Simulation summary

Crystal	Space group	Case	Theory	Refractive index n of the film at 193 nm	Extinction coefficient k of the film at 193 nm
CuTiO3	P-1	gap: HSE06, wavelength: 193, period: 100, width: 27, height: 150	r²SCAN+U with the gap of HSE06, with independent particles	2.19	1.25
AlHfNbO6	P42nm	gap: HSE06, wavelength: 193, period: 100, width: 30, height: 150	r²SCAN with the gap of HSE06, with independent particles	1.87	1.30
La2HPO2	Cmcm	gap: G0W0, wavelength: 193, period: 100, width: 30, height: 150	r²SCAN+D4 with the gap of G0W0@r²SCAN, with independent particles	2.38	0.85
Li2SnSe2Cl2	R-3m	gap: own, wavelength: 193, period: 100, width: 30, height: 150	r²SCAN, with independent particles	1.92	1.78
SrSbO2Br	Cmcm	gap: HSE06, wavelength: 193, period: 100, width: 30, height: 150	r²SCAN with the gap of HSE06, with independent particles	2.59	0.90
La2O2Te	I4/mmm	gap: G0W0, wavelength: 193, period: 100, width: 30, height: 150	r²SCAN+rVV10 with the gap of G0W0@r²SCAN, with independent particles	2.28	1.78
Ac2AsI2	R-3m	gap: HSE06, wavelength: 193, period: 100, width: 30, height: 150	r²SCAN, with independent particles	2.03	1.90
BiGeSbO6	P312	gap: HSE06, wavelength: 193, period: 100, width: 30, height: 150	r²SCAN with the gap of HSE06, with independent particles	2.43	1.01
SrZn2N2	P-3m1	gap: HSE06, wavelength: 193, period: 100, width: 30, height: 150	r²SCAN with the gap of HSE06, with independent particles	2.01	1.27
Mg2Hg2Te3I2	I-4m2	gap: HSE06, wavelength: 193, period: 100, width: 30, height: 150	r²SCAN with the gap of HSE06, with independent particles	2.26	1.68
TiSnO3	R-3	gap: HSE06, wavelength: 193, period: 100, width: 30, height: 150	r²SCAN with the gap of HSE06, with independent particles	1.94	1.32
CaY2ReIrH12	R3m	gap: HSE06, wavelength: 193, period: 100, width: 30, height: 150	r²SCAN with the gap of HSE06, with independent particles	2.86	0.92